Calculated properties

- Ni4CoW2 (space group C2/m): DFT (r2SCAN) density 13.22 g/cm³, energy above competing phases 82 meV/atom, cohesive energy 5.58 eV/atom, states at Fermi level 0.90 per eV per atom
- Zn3Te2Se (space group Cc), (33-1) surface: r2SCAN+rVV10 surface energy 0.5 J/m2
- La2Ba3Ge2Se4 (space group P63/mmc): r2SCAN+rVV10 energy of formation -1.9 eV/atom
- Sn2In3Au3Pt2Zr5 (space group Imm2): HSEsol calculated band gap 0.9 eV